First-principles data

According to r2SCAN+rVV10 on rescaled r2SCAN geometries, He bound to the Ti vacancy in titanium monosilicide (TiSi) [Pnma, no. 62] (He next to 7 Si and 6 Ti) (remark: not checked against measurements) has an Eb of interstitial He to the vacancy (no ZPE, Eb > 0 for attraction) of 2.86 eV and a He–vacancy binding energy (relative to interstitial He, positive for attraction, with r2SCAN ZPE correction) of 2.85 eV.

According to r2SCAN+rVV10 on rescaled r2SCAN geometries, He bound to the Al vacancy in niobium trialuminide (NbAl3) [I4/mmm, no. 139] (the lowest of the inequivalent Al sites, He next to 4 Nb and 8 Al) (remark: not checked against measurements) has an Eb of interstitial He to the vacancy (no ZPE, Eb > 0 for attraction) of 2.42 eV and a He–vacancy binding energy (relative to interstitial He, positive for attraction, with r2SCAN ZPE correction) of 2.46 eV.

At the PBEsol on rescaled r2SCAN geometries level, He trapped at a vacancy of N in Ti2N [P42/mnm] (He next to 4 Ti) (remark: not checked against measurements) shows an Eb of interstitial He to the vacancy (no ZPE, Eb > 0 for attraction) of 0.39 eV and a He–vacancy binding energy (relative to interstitial He, positive for attraction, with r2SCAN ZPE correction) of 0.37 eV.

According to r2SCAN+rVV10 on rescaled r2SCAN geometries, He bound to the Si vacancy in trinickel silicide (Ni3Si) [Pm-3m, no. 221] (He next to 12 Ni) (remark: not checked against measurements) has an Eb of interstitial He to the vacancy (no ZPE, Eb > 0 for attraction) of 3.57 eV and a He–vacancy binding energy (relative to interstitial He, positive for attraction, with r2SCAN ZPE correction) of 3.60 eV.